{"compound": "Y2Ag2TeSe3", "space_group": "Cm", "method": "HSE", "remark": "doubtful: it includes the strain energy of another functional's geometry", "formation energy referenced to the P-421m phases of YAgSe2 and YAgTe2 [meV/atom]": 9.041}